reaction Ru(C6H6)(tmm)(g) + 17/6 chd(g) → Ru(s) + 23/6 C6H6(g) + 2 C2H4(g) + 11/6 H2(g), chd: 1,3-cyclohexadiene, tmm: trimethylenemethane
functional: rev-vdW-DF2
remark: this method missed its lab check, putting depositions too far uphill
ΔE_el for the reaction: -1.72 eV
thermodynamic driving force as ΔG of reaction at 200 °C, each gas at 1 bar: -4.65 eV
thermodynamic driving force as ΔG of reaction at 300 °C, each gas at 1 bar: -5.16 eV
thermodynamic driving force as ΔG of reaction at 400 °C, each gas at 1 bar: -5.68 eV

a-Si3N4 with 4.3 NH2/nm² and 4.3 NH/nm², reaction N-H* + HfCl4 → N-HfCl3* + HCl at a full inhibitor layer of hexafluoroacetylacetone (enol) (bound by Hhfac + NH2* → C5HO2F6* + NH3; 1.7 per nm²), 1.16 nm² of surface per supercell
functional: HSE06-D3(BJ)//r2SCAN+rVV10
remark: not checked against measurements; its edge-sharing tetrahedra may be unusually reactive; one patch of a glass that a learned potential made; the slab has a lower form
saddle-point energy relative to the isolated reactants: 0.93 eV
energy barrier with respect to the adsorbed state: 1.76 eV
shift of the transition-state energy by the inhibitor, inhibited less uninhibited surface, each at its best site: 2.42 eV
reaction energy to the adsorbed products, relative to the separated reactants: 0.61 eV
reaction energy from the separated reactants to the separated products: 0.16 eV

(10-14) CoCl2 surface, reaction Co(CH3CN)* + CH3CN(g) → Co(CH3CN)2* at a top Co atom (originally bonded to 5 Cl), periodic surface cell, 1.49 nm² in area
functional: rev-vdW-DF2//r2SCAN+rVV10
remark: not checked against measurements
reaction energy of the ligand uptake step: -0.60 eV

a-SiO2 functionalized with OH at 4.1 groups/nm², O atom (in a molecule with no bond to the surface; bonded to H and C; accepting an H bond from O, donating an H bond to O) of intact adsorbed iPrOH, θ = 0.69 nm⁻²
functional: r2SCAN+rVV10
remark: one small patch, and a learned potential made the glass; the surface is metastable, as it has a lower form
length of the O–H bond: 0.97 Å
length of the O–C bond: 1.45 Å
length of the hydrogen bond accepted from oxygen, measured between H and the acceptor: 1.59 Å
d(H···O) of the donated H-bond: 1.90 Å
height z (z = 0 at the top heavy atom of the adsorbate-free surface): -0.7 Å